First-principles data

Formula & Space group & System & Theory & Remark & Result & experimental value \\
\hline
LaPtP & P63/mmc & - & DFT (r2SCAN) & - & calculated density 9.52 g/cm^3; ΔE vs. competing phases -90 meV/atom; crystal binding energy relative to isolated atoms 5.88 eV/atom; DOS(EF) 0.28 per eV per atom & - \\
Mn2RhIr & #65 & (1 3 1) facet & DFT (r2SCAN) & - & surface energy per unit area 2.46 J/m² & - \\
CaCr2S4 & #62 & (1 0 0) facet & DFT (r2SCAN) & - & ionization energy 4.65 eV & - \\
CsAu & #225 & - & hybrid DFT (HSE06) & - & calculated bandgap 2.50 eV & CsAu (CsCl type, Pm-3m): optical gap 2.6 eV (298 K) \\
TlInSe2 & #140 & - & HSE06+D3 & - & calculated bandgap 0.93 eV & band gap 1.22 eV (single crystal, 300 K, indirect) \\
CuNiFeKrS4 & #11 & - & r2SCAN+rVV10 & - & volume per atom 20.1 Å^3/atom & - \\
NiMnS2 & P-6m2 & - & r2SCAN+rVV10 & - & max. atomic moment 4.15 μB; net magnetization 0.00 T; FM stabilisation energy against the most favourable competing order -111 meV per magnetic atom & - \\
Fe2HfO5 & #2 & - & r2SCAN+U & - & E_form -2.42 eV/atom & - \\
Mn2Pd3S6 & Im-3m & - & DFT (r2SCAN) & - & volume per atom 21.1 Å^3/atom & - \\
SrMnN & #63 & - & hybrid DFT (HSE06) & - & calculated bandgap 0.00 eV & - \\
TiC8 & P6/mmm & - & DFT (r2SCAN) & - & volume per atom 8.9 Å^3/atom & - \\
Na2NbSe3 & #193 & u: 2.4, j: 0.28, bands: r2scan, kelvin: 600 & r2SCAN+DMFT on the frontier bands at 600 K with U = 2.4 eV and J = 0.28 eV & - & instantaneous local magnetic moment along one axis from DMFT on the frontier bands 1.01 μB & - \\
Li6NI3 & #225 & (3 3 1) facet & DFT (r2SCAN) & perhaps lowered by a distortion & surface energy per unit area 0.19 J/m² & - \\
Bi2NiHfO6 & P21/m & - & r2SCAN+U+rVV10 & - & volume per atom 12.7 Å^3/atom & - \\
AgCu2AsO4 & #9 & - & r2SCAN+rVV10 & - & magnetic moment per atom 0.00 μB per atom & - \\
LaAl2 & P42/mmc & - & DFT (r2SCAN) & - & calculated density 4.15 g/cm^3; ΔE vs. competing phases 33 meV/atom; crystal binding energy relative to isolated atoms 4.21 eV/atom; DOS(EF) 0.66 per eV per atom & LaAl2 (Fd-3m): density 4.74 g/cm³ (X-ray density) \\